Computed values

ordered PbS₀.₆Se₀.₄ (space group Imm2), (100) slab, 6.4 Å film
functional: GGA-PBE
electron affinity: 3.86 eV

Hf₂YLaO₇ (space group Imma), neutral oxygen vacancy (site 3 of 4), 44-atom cell
functional: GGA-PBE
computed largest Eg near the Fermi energy: 2.282 eV
computed energy gap between occupied and unoccupied states: 1.494 eV

TaTiSiGe (space group Cm), (010) slab, 3.6 Å film
functional: GGA-PBE
D(E) averaged from about 0.2 eV below to about 0.2 eV above EF: 1.058 states/eV per atom

LiOH (space group P4/nmm)
functional: r²SCAN+D4
remark: doubtful: it includes the strain energy of another functional's geometry
formation energy from the elements: -1.70 eV per atom
expt.: formation enthalpy = -484.9 kJ/mol (tetragonal, 298 K)

ordered In₀.₄Al₀.₆As (space group C2)
functional: MACE-MPA-0 (machine-learned potential)
Hill shear modulus: 27.30 GPa
isotropic Young's modulus in the Voigt–Reuss–Hill (VRH) scheme: 72.10 GPa
largest normal-mode wavenumber at the simulation cell's Brillouin-zone center: 335.4 cm⁻¹

defect chalcopyrite ZnGa2S4 (space group I-4), Si substituting for Ga (site 1 of 2), 1 in 10
functional: MS2
remark: doubtful: it includes the strain energy of another functional's geometry
energy of substitution: 2.52 eV

PtTaHfSe₆, sulfur atom occupying a selenium lattice site (next to 1 Hf and 2 Ta) in a sheet, 1 in 18
functional: GGA-PBE
remark: doubtful
D(E) averaged from about 0.4 eV below to about 0.4 eV above EF: 0.366 states/eV per atom

ordered TaAs₀.₅P₀.₅ (space group P-6m2)
functional: PET-OMat-S (machine-learned potential)
mean atomic volume: 16.7 Å³ per atom

ReP₃ (space group Pnma), (001) slab, 5.2 Å film
functional: GGA-PBE
average nearest-neighbor distance: 2.284 angstrom
separation of the film's two opposite outermost atomic planes: 6.207 angstrom
min. internuclear distance: 2.138 angstrom

ordered Sb₀.₅As₁.₅In (space group P-6m2), neutral indium on the antimony site, 24-atom cell, from the pure elements
functional: MACE-MPA-0 (machine-learned potential)
defect formation energy: -0.32 eV

Al₄GaInN₆ (space group Cm), neutral aluminum vacancy (site 3 of 4), 24-atom cell, from the pure elements
functional: r²SCAN+D3(BJ)
remark: doubtful: it includes the strain energy of another functional's geometry
defect formation energy: 9.40 eV

Rh2O3(II)-type In₂O₃, (010) slab, 5.5 Å film
functional: SevenNet-0 (machine-learned potential)
E_surf: 1.06 J m⁻²

Sn₂PbBaO₆ (space group Fm-3m)
functional: HSE06@PBE
computed band gap: 2.88 eV

ordered Tl₂CTe₀.₅S₀.₅ (space group R3m)
functional: PET-MAD-S 1.6 (machine-learned potential)
mean atomic volume: 25.1 Å³ per atom

NbZrC₂ (space group R-3m), (11-20) slab, 9.6 Å film
functional: optB88-vdW
D(E) averaged from about 0.2 eV below to about 0.2 eV above EF: 0.390 states/eV per atom

W2S3Se (space group Cm)
functional: rev-vdW-DF2
lattice parameter a: 12.70 angstrom
lattice constant b: 3.206 angstrom
c: 5.547 angstrom
crystallographic density Dx: 8.064 g/cm³
average nearest-neighbor distance: 2.436 angstrom
cell angle beta (conventional cell): 98.22 °